First-principles data

BEEF-vdW on rescaled rev-vdW-DF2 geometries predicts that P in place of one Rh atom 2.3 Å below the Al/Rh-terminated RhAl(110) surface (P relaxes off the site) (remark: the same calculation in rev-vdW-DF2 missed its lab check on pure metals; metastable, as a structure with a displaced host atom lies lower) has a substitution energy E_sub with PH3 gas minus 3/2 H2 as the P reservoir and solid Rh as the Rh reservoir of 2.67 eV and an energy of segregation from the corresponding site 4.3 Å deep to this site (negative if favorable) of -0.69 eV.
r2SCAN meta-GGA gives a Ga atom (bonded to 4 O; 2.42 Å from the defect) at interstitial H (charge -1; as a hydroxyl; nearest metals Ga at 2.4 Å, In at 2.5 Å, Zn at 2.5 Å, In at 2.8 Å and In at 2.8 Å) in amorphous phase of InGaZnO4 (270 K/ps quench) (remark: not checked against measurements; a learned potential made the glass; metals trap two of the electrons, and in HSE06 such forms are almost never as stable as charge +1; includes a lasting rearrangement of the glass; without the cell's charged background, about 0.2 eV higher per unit of positive charge; with the core hole its sign may differ) a Ga 1s BE shift (initial state only) vs. mean Ga BE of the defect-free film of 0.05 eV and a ΔEB(Ga 1s, initial state) with respect to the same site in the defect-free cell of -0.18 eV.
PBEsol ΔSCF on r2SCAN+rVV10 geometries gives an O atom (in CH4AlO; bonded to H and Al; accepting an H bond from O) of the adsorbed product of the step O-AlMe2* + H2O → O-AlMe(OH)* + CH4 (earlier: AlMe3 monomer binds at O-H and loses Me as CH4) on α-cristobalite SiO2(101) with 4.9 single silanols per nm² (coverage 0.61 per nm²) (remark: its lab check passed, but had no case like this; the product may have lower forms) a BE(O 1s) relative to E_vac of the surface prior to adsorption (single-line experimental calibration) of 537.74 eV and an O 1s core-level shift with respect to the substrate line of -0.21 eV.
BEEF-vdW on rescaled rev-vdW-DF2 geometries gives Al-terminated Al3Ta(110) with one Al atom in the surface plane replaced by Br (Br moves off-site on relaxation) (remark: the same calculation in rev-vdW-DF2 missed its lab check on pure metals) an incorporation energy of Br in place of Al (Br supplied by gaseous HBr minus ½ H2, displaced atom going to crystalline Al) of -0.26 eV and an energy of segregation from the corresponding site 5.3 Å deep to this site (negative if favorable) of -4.32 eV.
r2SCAN on HSE06 geometries gives Mg on Zn's site next to a vacancy of Zn in wurtzite ZnO (P63mc) (charge 0, spin 1, about C1 symmetry, nucleus: Zn with 4 O at 1.93 to 2.01 Å, 2.01 Å from the atom with the most spin) a quadrupole coupling constant of ⁶⁷Zn of 10.4 MHz and a Voronoi spin population of the atom of 0.015 electrons.
optB88-vdW//rev-vdW-DF2 gives Ru(10-15) slab with a CN adsorbate layer (simulation cell of 1.35 nm² in the surface plane) (remark: lies above a mixture of thinner and denser layers in rev-vdW-DF2) an adlayer energy of formation normalized per adsorbate, 10.3 adsorbates per nm², reference gases CH4, NH3 and H2 of 2.03 eV.
harmonic transition-state theory on rev-vdW-DF2 gives splitting of chemisorbed SiCl2F into adsorbed SiCl2 and a fluorine adatom on Si-terminated Mo3Si(110) (remark: this method missed its lab check on barriers) a log10 kf(200 °C) in s⁻¹ of 6.0, a log10 kf(300 °C) in s⁻¹ of 7.3, a log10 kf(400 °C) in s⁻¹ of 8.1 and a log10 of the backward rate constant in site⁻¹ s⁻¹ at 300 °C and unit coverages of 9.7.
r2SCAN meta-GGA gives an In atom (bonded to 6 O; 2.70 Å from the defect) at interstitial H (charge +1; as a hydroxyl; nearest metals Zn at 2.4 Å, In at 2.4 Å, In at 2.7 Å, In at 2.8 Å and In at 3.0 Å) in In-Ga-Zn oxide (amorphous, 4:2:3 metal atomic ratio) (remark: such values missed their lab check, which had only other elements; a learned potential made the glass; the sign means little, as η is near 1) a ¹¹⁵In quadrupolar coupling constant C_Q of -197 MHz and a ηQ of 0.95.
B2GP-PLYP-D3(BJ)//ωB97X-D3(BJ) gives the gas-phase dissociative electron attachment e⁻ + OEt → C2H5 + O⁻ (parent molecule: ethoxyl radical) (remark: not checked against measurements; a structure keeps a stray imaginary mode) a thermochemical threshold at 0 K of 2.46 eV.
ωB97M-V//ωB97X-D3(BJ) gives the gas-phase dissociative electron attachment e⁻ + GeH3(SMe) → GeH3 + SMe⁻ (remark: not checked against measurements) a thermochemical threshold at 0 K of 1.32 eV.
transition-state theory on rev-vdW-DF2//r2SCAN+rVV10 predicts that the reaction O-[C4H12NSi]* + Ti(NMe2)4 → O-Ti(NMe2)3* + [C4H12NSi]NMe2* (Ti(NMe2)4 = tetrakis(dimethylamido)titanium) at a full inhibitor layer of bis(dimethylamino)dimethylsilane (bound by SiMe2(NMe2)2 + H* → SiC4H12N* + C2H7N; 2.0 per nm²) on a-TiO2 with a surface OH coverage of 4.1 per nm² (10 Pa gas pressure, 1.46 nm² cell) (remark: not checked against measurements; from a constrained structure, not a true saddle; one patch of a glass that a learned potential made; the true top may be higher; with estimated vibrations) has a log10(k/s⁻¹) from the adsorbed state at 250 °C of -5.5.
r2SCAN-D4/SMD//B3LYP-D4 with no outer waters gives the reaction [Zn(H2O)6]²⁺ + C6H4N3⁻ ⇌ [Zn(C6H4N3)(H2O)5]⁺ + H2O in aqueous solution (ligand, in any protonation state: benzotriazole) (remark: the same calculation in ωB97M-V/SMD missed its lab check; the method's mean absolute error on like measurements is 8.8 log units) a decadic logarithm of the complexation constant at 25 °C of 7.2.
RPBE//rev-vdW-DF2 predicts that SiI(ads) → I(ads) + Si(ads) on Mo(110) with 16.9 Si atoms per nm² preadsorbed (simulation cell of 1.12 nm² in the surface plane) (remark: the surface itself rearranges; the barrier may be too high, as the path starts above the reactants' lowest state; the saddle has no imaginary mode on a rigid slab) has a reaction barrier measured from the adsorbed reactant of 0.49 eV.
DFT (PBEsol) gives grain boundary diffusion of S along the Σ5 (210)[001] symmetric tilt grain boundary in fcc Ag (remark: the same calculation in r2SCAN missed its lab check; may depend on the cell's width) an activation energy Q for diffusion parallel to [001], incl. any defect formation of 0.74 eV, an activation energy in the easiest direction minus the bulk value of -0.74 eV and an activation energy in the easiest direction minus the bulk value, plus the segregation energy of -1.39 eV.
HSE06 hybrid DFT gives a vacancy of Sr in tetragonal SrTiO3 (I4/mcm) (charge -1, spin 1/2, about C1 symmetry, nucleus: Sr with 12 O at 2.62 to 2.87 Å, 2.72 Å from the atom with the most spin) (remark: this charge is never the stable one; some of the distortion may be the host's own; the isotropic part lacks core polarization) an isotropic ⁸⁷Sr hyperfine coupling constant of 1.84 MHz and a ⁸⁷Sr anisotropic hyperfine coupling b (A∥ = a + 2b) of -0.01 MHz.
r2SCAN-D4/SMD//B3LYP-D4 gives the Si–N bond-breaking reaction of SiF3-N(SiH3)2 (a cluster representing silicon nitride) with F⁻ and NH4⁺ in water (3 extra explicit H2O, [preassociated etchant] = 1 M, associative mechanism) (remark: this method missed its lab check) a Gibbs energy change ΔG for forming the prereaction complex from the separated reactants at 25 °C of 29.1 kJ/mol, a ΔG of the first intermediate (adduct) vs. separated reactants at 25 °C of -33.0 kJ/mol, a ΔG‡(TS2) with respect to the separated reactants for Si–O bond formation at 25 °C of -4.8 kJ/mol, a ΔG of the second intermediate vs. separated reactants (adduct, 25 °C) of -11.7 kJ/mol, a G_rel of the 3rd TS (H transfer, T = 25 °C, zero at separated reactants) of -5.2 kJ/mol and a relative Gibbs energy of intermediate 3 (adduct, 25 °C, separated reactants = 0) of -7.3 kJ/mol.
HSE06-D3(BJ)//r2SCAN+rVV10 gives the etch step (*Si)2SiBr2 + Br(g) → (*Si)SiBr3 + *Si• (Br• breaking the Si-Si back bond; once the site has reacted with 1 Br2) on Si(100)-(2×1) slab fully Br-capped at the dimers, one Br per dimer atom (lateral cell area of 1.18 nm²) (remark: this method missed its lab check on barriers; a barrierless path may exist; a lower path may exist; includes the strain of a crowded layer; its electronic state is in doubt; one ligand starts as a bridge to another atom; other bonds change too; semilocal DFT tends to lower or remove radicals' barriers; the saddle covers only part of the step) a forward activation barrier starting from the adsorbed reactant of 0.68 eV.
r2SCAN+rVV10 predicts that an N atom at an interstitial site inside a suspended 1T-SnSe2 monolayer (remark: the same atoms are lower as another defect; not checked against measurements) has a binding energy of the free neutral atom to the sheet (positive if bound) of 2.51 eV.
r2SCAN+rVV10 predicts that SrHfO3 perovskite ((110) film, biaxial ε∥ = -2%, SG Pnma, pc axes a ≤ b) (remark: not checked against measurements) has a unit cell parameter a of 4.069 angstrom, a b lattice parameter of 4.069 angstrom, a c of 3.994 angstrom, a volume per formula unit of 66.09 Å^3, an average M–X–M angle between connected octahedra of 156.1 ° and a max(abs(α − 90°), abs(β − 90°), abs(γ − 90°)) of 2.1 °.
CCSD(T)//PBE0-D3(BJ) predicts that the gas-phase reaction LaCp2(vinyl) → LaCp2 + vinyl (remark: not checked against measurements; a large T1 diagnostic) has a bond dissociation enthalpy at 298 K of 334.0 kJ/mol.
transition-state theory on rev-vdW-DF2//r2SCAN+rVV10 gives the reaction AlMe3 → C3H8Al* + H* (by C-H scission; AlMe3 = trimethylaluminium) at a full inhibitor layer of (dimethylamino)trimethylsilane (bound by SiMe3(NMe2) → SiC5H14N* + ½ H2; 2.0 per nm²) on bare W(110) (1.48 nm² cell, gas at 10 Pa) (remark: not checked against measurements; from a constrained structure, not a true saddle; other bonds change too; the top may be a constrained point on the way into the layer; with estimated vibrations) a base-10 logarithm of the per-site net rate in s⁻¹ at 150 °C, assuming no competing reactions of 0.0, a base-10 logarithm of the per-site net rate in s⁻¹ at 250 °C, assuming no competing reactions of 0.0 and a base-10 logarithm of the per-site net rate in s⁻¹ at 350 °C, assuming no competing reactions of 0.1.
rev-vdW-DF2//r2SCAN+rVV10 predicts that the reaction triazole → C2H3N3* (with its ring open; triazole = 1,2,4-triazole) on clean TiN(100) (lateral cell area: 1.16 nm²) (remark: r2SCAN+rVV10 missed its lab check on barriers) has an ETS − EIS, with the adsorbed state as initial state (IS) of 1.26 eV and an apparent activation energy relative to the separated reactants of 0.23 eV.
r2SCAN+rVV10 gives SiPh(OMe)3 adsorbed on β-Si3N4(0001) with 6.0 F and 6.0 NH per nm² (molecular adsorption, coverage 0.67 nm⁻²) a minimum H-bond length, surface N-H···O (H···acceptor distance) of 2.00 angstrom, a maximum adsorption-induced C–O bond length change of 0.014 angstrom and a maximum adsorption-induced Si–O bond length change of 0.010 angstrom.
r2SCAN meta-GGA predicts that an O atom (neighbours Ga at 1.83 Å (which has 4 O), Ga at 1.87 Å (4 O), In at 2.30 Å (6 O)) in In-Ga-Zn oxide (amorphous, 1:3:2 metal atomic ratio) (pristine structure from quench run 3) (remark: not checked against measurements; a learned potential made the glass) has an O 1s BE shift (initial state only) vs. mean O BE of the defect-free film of 0.00 eV.
transition-state theory on optB88-vdW//r2SCAN+rVV10 (no better than guessing on published processes) gives the initial uptake of dicarbonyl(methylcyclopentadienyl)(nitrosyl)molybdenum after the inhibitor acetic acid (100 Pa; a full layer wherever it stays) on bare W(110) vs. amorphous Si3N4 (4.3 nm⁻² NH2, 4.3 nm⁻² NH) (precursor pressure at the surface 10 Pa) (remark: r2SCAN+rVV10 missed its lab check on sticking probabilities; first steps on ideal surfaces, not a film's selectivity; one patch of a glass that a learned potential made; the slab has a lower form; this approach missed its lab check on selectivity; uptake on Si3N4 may be too high; uptake on W(110) is rough) a decadic logarithm of the uptake rate ratio r(W(110))/r(Si3N4) at 150 °C of -5.2, a decadic logarithm of the uptake rate ratio r(W(110))/r(Si3N4) at 250 °C of -4.9 and a decadic logarithm of the uptake rate ratio r(W(110))/r(Si3N4) at 350 °C of -4.6.
r2SCAN meta-GGA predicts that the F-43m phase of GaAs with C-for-As substitution at 6.25% of the As positions (doping level 1.4×10²¹ cm⁻³) (regularly spaced neutral dopants, constrained to the pristine r2SCAN cell, no SO coupling) (remark: not checked against measurements) has an E_VBM − EF of 0.319 eV and an εc − εF of 1.011 eV.
ωB97M-V/SMD//B3LYP-D4 with no outer waters predicts that [RuO4](aq) (singlet tetrahedral complex) has a HOMO level of -12.193 eV, a LUMO level (possibly a diffuse orbital) of -2.684 eV, a continuum-model energy of solvation of -30.2 kJ/mol and a magnitude of the dipole moment of 0.00 D.
r2SCAN+rVV10 predicts that tin on the tellurium site in rhombohedral Sb2Te3 (at the 6c position, 3 × Sb at ⟨d⟩ = 3.00 Å) has a QTAIM charge of the Sn atom with the defect in the -2 charge state of 0.22 e.
scalar-relativistic LDA predicts that the ruthenium–cadmium neutral-atom pair in isolation (most stable electronic state found, E = 0 for the dissociated atoms) (remark: not checked against measurements) has an interatomic potential energy U(r) at r = 1.4 Å of 38.71 eV, an interatomic potential energy U(r) at r = 1.5 Å of 25.01 eV, an interatomic potential energy U(r) at r = 1.6 Å of 16.10 eV, an interatomic potential energy U(r) at r = 1.8 Å of 5.839 eV, an interatomic potential energy U(r) at r = 2 Å of 1.323 eV and an interatomic potential energy U(r) at r = 2.2 Å of -0.420 eV.
r2SCAN+rVV10 gives antiparallel bilayer PtSe2 sliding from AbC AcB to AbC BaC stacking (strain: -2% biaxial, stacking order: bottom → top, anions: uppercase) (remark: not checked against measurements) a lattice constant (fixed at the monolayer value under this strain) of 3.613 angstrom, a change in the potential step ΔV = V(vacuum above) − V(vacuum below) of -145.7 mV, a switchable out-of-plane polarization P_2D (half the absolute change in dipole per area) of 0.645 pC/m, a binding energy between the layers of 19.77 meV/Å^2, an energy barrier to lateral sliding of the layers of 21.35 meV per unit cell and an area-normalised energy barrier to interlayer sliding of 1.888 meV/Å^2.
r2SCAN meta-GGA predicts that a vacancy of Ge in zinc-blende SiGe (F-43m) (an ordered alloy, in its lowest form at each charge) (remark: the same atoms are lower as another defect; the spin is unsure; not checked against measurements) has a relaxation volume of the defect with charge 0 of -22.8 Å^3, a (dE_f/dε_∥)_min over orientations, (001) biaxial strain, tension positive, q = 0 of 53 meV/%, a maximum dE_f/dε over defect orientations for biaxial tensile strain in the (001) plane, charge state 0 of 362 meV/%, a dE_f/dε for uniaxial stress ∥ [110] (ε > 0 in tension, q = 0, min. over orientations) of 25 meV/% and a rate of change of the formation energy with uniaxial-stress tensile strain along [110], q = 0, highest value over orientations of 175 meV/%.
r2SCAN meta-GGA predicts that an In atom (bonded to 5 O and 1 H; to 5 O without the defect; 1.97 Å from the defect) at an O vacancy holding one H (charge +1; as H on metal; the missing O was bonded to 3 In and 1 Ga; nearest metals In at 2.0 Å, In at 2.2 Å, In at 2.3 Å, Ga at 2.9 Å and In at 3.7 Å) in amorphous In-Ga oxide (In:Ga = 3:1) (remark: not checked against measurements; a learned potential made the glass; without the cell's charged background, about 0.2 eV higher per unit of positive charge; with the core hole its sign may differ) has an In 1s BE shift (initial state only) vs. mean In BE of the defect-free film of 0.19 eV and a ΔEB(In 1s, initial state) with respect to the same site in the defect-free cell of 0.25 eV.